Computed values

| formula | system | method | result |
|---|---|---|---|
| the first intermediate in the aqueous cleavage of the Si-C bond of Si(CH2SiH3)2(OH)-CH2SiH3 (a cluster model of SiC or SiCO) by acid hydrolysis with H3O⁺ | 3 further explicit waters, etchant at 1 mol/L, dissociative path; at this point: with the bond whole | ωB97M-V/SMD//B3LYP-D4 | Si-C Wiberg bond order (bond to the leaving group) 0.17; intrinsic atomic orbital charge on the central Si 1.69 e; intrinsic atomic orbital charge on the leaving C -0.92 e |
| the first transition state in the aqueous cleavage of the Si-C bond of Si(OH)3-CH2CH2SiH3 (a cluster model of SiC or SiCO) by HF | 3 further explicit waters, etchant at 1 mol/L, associative path; at this point: Si-F forms and H transfer | ωB97M-V/SMD//B3LYP-D4 | Si-C Wiberg bond order (bond to the leaving group) 0.75; intrinsic atomic orbital charge on the central Si 1.81 e; intrinsic atomic orbital charge on the leaving C -0.72 e; Si-F Wiberg bond order (forming bond) 0.26 |
| first transition state in the aqueous cleavage of the Si-C bond of Si(OH)3-CH2SiH3 (a cluster model of SiC or SiCO) by water | 3 further explicit waters, in pure water, associative path; at this point: Si-O forms and 2 H transfers | ωB97M-V/SMD//B3LYP-D4 | Si-C Wiberg bond order (bond to the leaving group) 0.74; intrinsic atomic orbital charge on the central Si 1.76 e; intrinsic atomic orbital charge on the leaving C -1.10 e; Si-O Wiberg bond order (forming bond) 0.48 |
| first transition state in the aqueous cleavage of the Si-C bond of Si(OH)F2-CH3 (a cluster model of a low-k organosilicate) by OH⁻ | 3 further explicit waters, etchant at 1 mol/L, associative path; at this point: Si-O forms and 2 H transfers | ωB97M-V/SMD//B3LYP-D4 | Si-C Wiberg bond order (bond to the leaving group) 0.79; intrinsic atomic orbital charge on the central Si 1.89 e; intrinsic atomic orbital charge on the leaving C -0.94 e; Si-O Wiberg bond order (forming bond) 0.27 |
| intermediate in the aqueous cleavage of the Si-C bond of SiF3-CH3 (a cluster model of a low-k organosilicate) by water (helped by NH3) | 3 further explicit waters, etchant at 1 mol/L, associative path; at this point: adduct | ωB97M-V/SMD//B3LYP-D4 | Si-C Wiberg bond order (bond to the leaving group) 0.79; intrinsic atomic orbital charge on the central Si 1.89 e; intrinsic atomic orbital charge on the leaving C -0.93 e; Si-O Wiberg bond order (new bond) 0.70 |
| intermediate in the aqueous cleavage of the Si-C bond of Si(OH)3-CH=CH2 (a cluster model of a low-k film, as made or after a plasma) by OH⁻ | 3 further explicit waters, etchant at 1 mol/L, associative path; at this point: adduct | ωB97M-V/SMD//B3LYP-D4 | Si-C Wiberg bond order (bond to the leaving group) 0.73; intrinsic atomic orbital charge on the central Si 1.75 e; intrinsic atomic orbital charge on the leaving C -0.59 e |
| first transition state in the aqueous oxidation of the Si-C bond of Si(OH)3-CH2SiH3 (a cluster model of SiC or SiCO) by H2O2 | 3 further explicit waters, etchant at 1 mol/L, multistep oxidation; at this point: Si-O forms and 2 H transfers | ωB97M-V/SMD//B3LYP-D4 | Si-C Wiberg bond order (bond to the leaving group) 0.72; intrinsic atomic orbital charge on the central Si 1.78 e; intrinsic atomic orbital charge on the leaving C -1.12 e; Si-O Wiberg bond order (forming bond) 0.40 |
| the first transition state in the aqueous cleavage of the Si-C bond of Si(OH)3-CH2SiH3 (a cluster model of SiC or SiCO) by F⁻ | 3 further explicit waters, etchant at 1 mol/L, associative path; at this point: Si-F forms | ωB97M-V/SMD//B3LYP-D4 | Si-C Wiberg bond order (bond to the leaving group) 0.75; intrinsic atomic orbital charge on the central Si 1.80 e; intrinsic atomic orbital charge on the leaving C -1.12 e; Si-F Wiberg bond order (forming bond) 0.24 |